bilayer of a-HfO2 on top of a-In2O3, added Al atom (bonded to 5 O at 1.84 to 1.91 Å; 0.3 Å into the amorphous In2O3 from the interface) at Al on In's site with added H (charge +1; 1.0 Å into the amorphous HfO2 from the interface) in a stack
functional: PBEsol ΔSCF on HSE06 geometries
remark: atoms' shifts narrowly missed their lab check; one small model of the interface
Al 2p photoelectron binding energy Eb (from the a-In2O3 valence-band top, scale anchored to one experimental line): 72.72 eV

amorphous-phase Ga2O3, Ga atom (bonded to 4 O; 3.31 Å from the defect) at an O vacancy with one H 3.0 Å away (charge -1; as H on metal; the missing O was bonded to 3 Ga; the metals nearest to the vacant site are Ga at 1.0 Å, Ga at 1.8 Å, Ga at 2.5 Å, Ga at 3.0 Å and Ga at 3.2 Å)
functional: LAK on r2SCAN geometries
remark: such values missed their lab check; a learned potential made the glass; metals trap two of the electrons; includes a lasting rearrangement of the glass
NQCC C_Q for Ga-71: 11.6 MHz

MoP (#187), vacancy-mediated migration of Bi, substituting for P, as a complex with a vacant P site
functional: PBEsol on r2SCAN geometries
remark: not checked against measurements; activation energies built on it missed their lab check
activation energy for migration within the (001) plane: 2.56 eV
upper limit on the migration energy for diffusion in all three dimensions: 3.91 eV
highest saddle-point energy for solute jumps, relative to the most stable solute–vacancy pair: 2.56 eV

one Ne atom on free-standing graphene with a trivacancy
functional: r2SCAN+rVV10
ΔZPE at the permeation transition state relative to the gas phase: 0.049 eV

near-interface Al-O bond (regular, non-defective) in the Al2O3/In0.5Ga0.5As(001) stack with the As-terminated substrate, 1.0 Å into the amorphous Al2O3 from interface 1, the upper As-terminated (001) face of In0.5Ga0.5As against Al2O3, total charge 0, reaction: Al-O + NH3 → Al-NH2 + H-O
functional: RPBE
remark: one path at one site in one model; the bonds that change differ from those named; an end point may not be fully relaxed; not checked against measurements
initial-state energy relative to the isolated neutral site and gas-phase NH3: 0.27 eV
ETS − E(site⁰) − E(NH3, gas): 3.07 eV

zircon (ZrSiO4), P_Si, charge -2, spin 1/2, about C1 symmetry, nucleus: O with 2 Zr at 1.92 to 2.02 Å, 2.67 Å from the atom with the most spin
functional: r2SCAN on HSE06 geometries
remark: this charge is never the stable one; in a test radical the isotropic part was over 25% off the all-electron value
a_iso(¹⁷O): -28.2 MHz
¹⁷O anisotropic HFCC A_aniso (A∥ = A_iso + 2A_aniso): -2.21 MHz

splitting of SiI2CH2CHCH2* into CH2CHCH2* + SiI2* on the mixed cobalt/silicon-terminated CoSi2(110) surface
functional: optB88-vdW//rev-vdW-DF2
remark: not checked against measurements; an adsorbate has partly split
ΔrE for separately adsorbed species: 0.52 eV

wurtzite AlN (P63mc), Sc on Al's site next to a vacancy of N, charge +2, spin 1/2, about Cs symmetry, nucleus: Al with 4 N at 1.86 to 1.91 Å, 6.17 Å from the atom with the most spin, mean of 2 alike
functional: HSE
²⁷Al nuclear quadrupole coupling constant (NQCC): -3.53 MHz
ηQ: 0.86
spin density integrated over the atom's Voronoi cell: 0.003 electrons
s-orbital spin population in the atom's PAW sphere: 0.001 electrons
p-orbital spin population in the atom's PAW sphere: 0.001 electrons
d-projected spin magnetization within the atom's PAW sphere: 0.001 electrons